DFT results

With r2SCAN shifted to the HSE06 gap, we obtain for Sr₄Zr₃O₁₀ (space group Pbca) a static refractive index n(0) of 1.95, a clamped-ion dielectric permittivity ε(∞) of 3.79, a refractive index n (λ = 589 nm) of 1.98, a birefringence Δn at long wavelengths of 0.016, a double refraction for 589 nm light of 0.017 and a Vd of 38.
Calculations on Pd₅Cu₄Au₄ (space group I4/m) with DFT-r2SCAN yield an average net Bader charge per Pd atom of -0.12 e, an average net Bader charge per Cu atom of 0.35 e and an average net Bader charge per Au atom of -0.21 e.
Calculations on BaLa2O4 (space group Cmcm) with DFT-r2SCAN yield a 2p orbital population per O atom (occupied states) of 4.9 and an occupied O 2p band center relative to the valence band maximum of -1.14 eV.
Calculations on Cs₂NdTbTe₄ (space group P-3m1) with r2SCAN+rVV10 yield a heat of formation of -1.68 eV per atom.
With DFT-r2SCAN, we obtain for YCo₂RhB₂ (space group Cmmm) a normalized volume derivative of the magnetic moment, (V/M)(dM/dV) of 2.85 and a bulk modulus B of 209 GPa.
With DFT-r2SCAN, we obtain for Sc₈Ge₃PS₄ (space group R-3m) a mean imaginary dielectric constant ε₂ due to interband transitions at wavelengths of 800 to 2500 nm of 11.
With DFT-r2SCAN, we obtain for NaMgZnF6 (space group P42nm) a magnetization M of 0.11 μB/atom.
With r2SCAN+U+rVV10, we obtain for CoPuBr₆ (space group C2/m) an energy above hull (E_hull) of 37 meV atom⁻¹, a D_calc of 5.17 g/cm^3 and a formation energy E_f calculated with spin–orbit coupling (SOC) of -1.221 eV per atom.